DFT results

trigonal Ag1 Bi1 Cl6 Pb1 [P-31c]
functional: HSE06
theoretical band gap: 3.71 eV

rhombohedral As2 Hg1 Rb4 [R-3m]
functional: HSE06
theoretical band gap: 1.25 eV

orthorhombic Ba2 Bi2 Ca1 [Ibam]
functional: HSE06
theoretical band gap: 1.09 eV

rhombohedral S1 Sc2 Sn1 [R-3m]
functional: HSE06
theoretical band gap: 0.00 eV

cubic Cu1 F12 K4 Mg3 [Im-3m]
functional: HSE06
theoretical band gap: 4.48 eV

orthorhombic RhO(OH) (rhodium oxyhydroxide) [Pmn21]
functional: r2SCAN
theoretical band gap: 1.37 eV

cubic O6 Pu1 Ra2 Ti1 [Fm-3m]
functional: HSE06
theoretical band gap: 3.43 eV

orthorhombic Ce1 O8 Sc2 W1 [Cmmm]
functional: HSE06
theoretical band gap: 3.59 eV

monoclinic Na3 Sb1 Sm2 Te6 [C2/m]
functional: HSE06
remark: 4f levels left out
theoretical band gap: 2.20 eV

orthorhombic Ag2 F7 Sc1 Zn1 [Imm2]
functional: GW (G0W0@r2SCAN)
theoretical band gap: 5.41 eV

trigonal As1 O6 Pt1 Ra1 [P312]
functional: HSE06
theoretical band gap: 0.95 eV

CrRhSbO6 [P42nm]
functional: HSE06
theoretical band gap: 1.32 eV

BaP3 [P21/c]
functional: HSE06
theoretical band gap: 2.05 eV

cubic F6 Sr1 U1 [Fm-3m]
functional: HSE06
theoretical band gap: 3.62 eV

cubic Cd1 Cs2 F6 Zn1 [Fm-3m]
functional: r2SCAN
theoretical band gap: 4.26 eV

Cu2HgCl4 [P-42m]
functional: r2SCAN
theoretical band gap: 0.32 eV